crystal; space group; case; method; remark; result
Hf2Pt3Pd; -; thin (110)-oriented layer, ~7 Å thick, outermost Pd replaced by Au; v2-sregTM; doubtful; density of electronic states g(E) within roughly 0.2 eV on either side of the Fermi level 0.492 states/eV per atom
WNiSi; Pnma; (001) surface, 6.9 Å film; r²SCAN+rVV10; -; density of electronic states g(E) within roughly 0.2 eV on either side of the Fermi level 0.508 states/eV per atom
(110) CaPtAl4 surface; No. 63; 8.1 Å slab; r²SCAN+SOC; -; density of electronic states g(E) within roughly 0.2 eV on either side of the Fermi level 0.414 states/eV per atom
RhCo; No. 123; -; DFT-r2SCAN; -; "density of electronic states g(E) within roughly 0.2 eV on either side of the Fermi level 0.828 states/eV per atom; average vF 4.763 10⁵ m/s; near-EF spin polarization -53.00 %; maximum local spin moment 2.233 μ_B"
PtCuAl; -; (110) film, about 8 Å thick, with Ni for the outermost Cu; DFT-PBEsol; doubtful; density of electronic states g(E) within roughly 0.2 eV on either side of the Fermi level 0.612 states/eV per atom
NiAu4; No. 87; -; DFT-r2SCAN; -; density of electronic states g(E) within roughly 0.2 eV on either side of the Fermi level 0.464 states/eV per atom
TaO2; P21/c; (001) surface, 7.6 Å film; SG4; -; density of electronic states g(E) within roughly 0.2 eV on either side of the Fermi level 0.343 states/eV per atom
Au2AgIn2; Pmmn; -; WC; -; density of electronic states g(E) within roughly 0.2 eV on either side of the Fermi level 0.321 states/eV per atom